First-principles data

A surface Ir atom (bonded to H and 9 Ir; level with the adsorbate-free surface's top heavy atom) beside the adsorbed product of the step Me* → CH2* + H* (earlier: Me is adsorbed alone) on bare Ir(111) (coverage 0.98 per nm²) was studied in PBEsol ΔSCF on r²SCAN+rVV10 geometries (remark: the product may have lower forms), where its Ir 4f7/2 core-electron binding energy (CEBE) from EF on a scale anchored to one measured line equals 60.37 eV and its Ir 4f7/2 core-level shift with respect to the substrate line equals -0.43 eV.